GaInS$_3$ (R3c), neutral antisite Ga on the In sublattice, 40-atom cell, μ$_i$ = μ$_i$(pure element) by PBEsol -> formation energy 0.1 eV
AlIn$_2$N$_3$ (Cmc2$_1$), neutral interstitial In, 24-atom cell, μ$_i$ = μ$_i$(pure element) by PBE (remark: doubtful: it includes the strain energy of another functional's geometry) -> formation energy 8.5 eV
ordered Si$_{2.5}$Ge$_{0.5}$C$_2$ (Cm), neutral interstitial Ge, 30-atom cell, μ$_i$ = μ$_i$(pure element) by rev-vdW-DF2 (remark: doubtful: it includes the strain energy of another functional's geometry) -> formation energy 7.0 eV
Au$_7$Ag (Fm-3m), neutral vacancy on the Ag sublattice, 32-atom cell, Ag-rich growth conditions by PBE -> formation energy 0.6 eV
Sb$_2$Se$_2$Te (R-3m), neutral antisite Sb on the Se sublattice, 35-atom cell, μ$_i$ = μ$_i$(pure element) by PBE+D3 (remark: doubtful: it includes the strain energy of another functional's geometry) -> formation energy 0.7 eV
Si4C3Ge (P63mc), neutral Si-on-C antisite, 32-atom cell, from the pure elements by PET-OMat-S (machine-learned potential) -> formation energy 1.7 eV
PbTe (I4/mmm), neutral vacancy on the Pb sublattice, Pb-rich chemical potentials, 32 atoms per supercell, biaxial ε$_∥$ = +1% in (001) by r²SCAN+rVV10 (remark: doubtful: it includes the strain energy of another functional's geometry) -> formation energy 2.4 eV
rock-salt LaSb, neutral vacancy on the La sublattice, 32-atom cell, Sb-rich growth conditions by PET-OMat-S (machine-learned potential) -> formation energy 2.6 eV
AlGa$_2$N$_3$ (Imm2), neutral antisite Al on the Ga sublattice, 30-atom cell, μ$_i$ = μ$_i$(pure element) by SevenNet-0 (machine-learned potential) -> formation energy -1.9 eV
antifluorite Mg$_2$Ge, neutral vacancy on the Ge sublattice, 24-atom cell, Mg-rich growth conditions by MACE-MPA-0+D3(BJ) (machine-learned potential) -> formation energy 1.6 eV
YSc2In2N5 (R3m), neutral N vacancy (site 5 of 5), 30-atom cell, from the pure elements by PBEsol (remark: doubtful: it includes the strain energy of another functional's geometry) -> formation energy 2.4 eV
Sc$_2$YN$_3$ (P2/m), neutral vacancy on the N sublattice (site 3 of 4), 24-atom cell, μ$_i$ = μ$_i$(pure element) by PW91 (remark: doubtful: it includes the strain energy of another functional's geometry) -> formation energy 3.8 eV
SnGeSi$_{10}$ (P1), neutral Li in an interstitial position, 24-atom cell, μ$_i$ = μ$_i$(pure element) by PBEsol (remark: doubtful: it includes the strain energy of another functional's geometry) -> formation energy 0.0 eV
Hf$_4$CN$_3$ (Pm-3m), neutral vacancy on the C sublattice, 32-atom cell, μ$_i$ = μ$_i$(pure element) by PBEsol -> formation energy 1.7 eV
Ge$_5$Si$_2$C (P3m1), neutral antisite C on the Si sublattice (site 1 of 2), 32-atom cell, μ$_i$ = μ$_i$(pure element) by LAK (remark: doubtful: it includes the strain energy of another functional's geometry) -> formation energy 1.4 eV
In$_2$Ag$_9$Au (P4/mmm), neutral antisite Au on the In sublattice, 24-atom cell, μ$_i$ = μ$_i$(pure element) by r²SCAN -> formation energy -0.1 eV